Computed values

Crystal; Symmetry; Case; Functional; Remark; Result; lab value
In2Ga2AlP5; R3m; -; MACE-MPA-0 (machine-learned potential); -; "elastic constant C44 30.99 GPa; Poisson's ratio (Hill average) 0.297; Vickers hardness (empirical estimate) 5.441 GPa; longitudinal speed of sound in a polycrystal 5.619 km/s; transverse speed of sound in a polycrystal 3.019 km/s; elastic Debye temperature 352.2 K"; -
Mn3Sn; P63/mmc; -; PBE; -; "lattice constant a 5.446 Å; lattice constant c 4.316 Å; density 8.494 g/cm³; mean distance to the nearest neighbour 2.533 Å; shortest distance between two atoms 2.469 Å"; a = 5.665, c = 4.533 Å (Ni3Sn (D0_19) type, Mn-saturated at 490-640 C, X-ray diffraction)
TiNbO4; Cmmm, #65; -; PBEsol; -; density of states within about 0.2 eV of the Fermi level 0.569 states/eV per atom; -
BaSr3Sc2Nb2O12; P4mm; -; PBE; doubtful; hole mass (harmonic mean over directions) 1.523 m_e; -
KNaTe; Pnma, #62; -; HSE06@PBE; -; "calculated widest gap near the Fermi level 2.698 eV; calculated gap between filled and empty levels 2.698 eV"; -
ReRuB4; P-6m2, #187; Mn atom occupying a Ru lattice site, 1 in 4; LDA; -; density of states within about 0.4 eV of the Fermi level 0.213 states/eV per atom; -
PdPt3Ge2Si2; Pm, #6; -; PBEsol; -; volume 15.5 Å³ per atom; -
Ge3H; -; sheet, with Cl for the outermost H; HSE06; -; calculated band gap 1.00 eV; -
TaNbC(11-20) surface; P3m1, #156; 4.7 Å film; r²SCAN; -; density of states within about 0.2 eV of the Fermi level 0.789 states/eV per atom; -
SnS; Pnma; (010) surface, 4.0 Å film; HSE06@PBE; -; calculated band gap 1.82 eV; bulk SnS (orthorhombic, Pnma): band gap = 1.1 eV (approximate)
In3AlAs2PSb; Amm2, #38; -; r²SCAN; -; "lattice constant a 4.297 Å; lattice constant b 8.565 Å; lattice constant c 12.14 Å; density 5.009 g/cm³; mean distance to the nearest neighbour 2.536 Å; mean distance from P to its 4 nearest neighbours 2.576 Å"; -
Ti4InAlC2; P-6m2; neutral Al-on-Ti antisite (site 1 of 2), 32-atom cell; PBE; -; "mean outward shift of the defect site's first shell of neighbours 0.025 Å; largest shift of a host atom 0.026 Å"; -
ReW2O9; P-3m1; -; TPSS; -; calculated band gap 0.00 eV; -
InGaAlN3; Cm; neutral Ga vacancy (site 2 of 2), 36-atom cell; PBE; -; "mean outward shift of the defect site's first shell of neighbours 0.216 Å; largest shift of a host atom 0.273 Å"; -
KSbSe2(001) surface; P2/c, #13; 18.8 Å film; PBE; -; electron affinity 3.82 eV; -
NiSi; Pmmn, #59; -; vdW-DF2; doubtful: it includes the strain energy of another functional's geometry; formation energy -0.06 eV per atom; NiSi (Pnma): formation enthalpy = -0.444 eV/atom (298 K, listed as formation energy)
1T-TiSe2; P-3m1; S substituting for Se, 1 in 18; PBE+D3(BJ); -; density of states within about 0.4 eV of the Fermi level 0.315 states/eV per atom; -
ordered Ge1.5Si1.5N4; P-6, #174; neutral H interstitial defect, 28-atom cell, from the pure elements; r²SCAN; doubtful: it includes the strain energy of another functional's geometry; formation energy 2.98 eV; -
TaW(010) surface; Cmm2, #35; 6.9 Å film; PBEsol; -; "mean distance to the nearest neighbour 2.725 Å; distance between the film's outermost nuclei 4.635 Å; shortest distance between two atoms 2.692 Å"; -
ordered PdGe0.5Si0.5(100) surface; Pmn2_1, #31; 5.2 Å film; SevenNet-l3i5 (machine-learned potential); -; surface energy 0.98 J/m²; -
ordered MoSe0.5S1.5; Cm, #8; two-dimensional (2D) nanosheet, 2 layers; PBE+D3(BJ); -; cleavage energy 0.56 J/m²; -
Hf3CN2; P2/m, #10; O atom occupying a N lattice site (site 1 of 3), 25% O; r²SCAN; -; "lattice constant a 5.610 Å; lattice constant b 3.223 Å; lattice constant c 7.858 Å; mean distance from the doped site to its 6 nearest neighbours 2.349 Å; change in volume per atom 0.335 %"; -
CuZr; R-3m, #166; -; r²SCAN; -; density of states within about 0.4 eV of the Fermi level 1.092 states/eV per atom; -
ordered W0.8Mo0.2S2; Cm, #8; two-dimensional (2D) nanosheet, 2 layers; PBE+D3(BJ); doubtful; ionization energy 5.31 eV; -